[r²SCAN] Cu₈AgSe₆ (#148), substitutional sulfur on the selenium site, 1 in 12: density of states within about 0.4 eV of the Fermi level = 0.541 states/eV per atom
[r²SCAN] (10-10)-oriented tantalum arsenide surface (#194), 17.3 Å film: surface energy = 1.60 J/m²
[PBEsol] Ti4ZnAl11 (P4mm), Ga substituting for Al (site 6 of 7), 4.55% Ga: density of states within about 0.4 eV of the Fermi level = 0.371 states/eV per atom
[LDA] tantalum disilicide (#153), substitutional copper on the tantalum site, 1 in 9 (remark: doubtful: it includes the strain energy of another functional's geometry): substitution energy = 3.19 eV
[HSE06+SOC] AlMnSi (#107): calculated band gap = 2.06 eV
[HSE06] SnPd₄BaP₂ (#123), neutral barium vacancy, 32-atom cell, from the pure elements (remark: doubtful: it includes the strain energy of another functional's geometry): formation energy = 3.79 eV
[HISS] Zn₂AuPd₆, (010)-cut slab, about 11 Å thick ({001} on the underlying tetragonal axes), with Cu for the outermost Pd: work function = 4.24 eV
[PBEsol] RhSr₂BaO₅ (#71) (remark: doubtful): formation energy = -2.24 eV per atom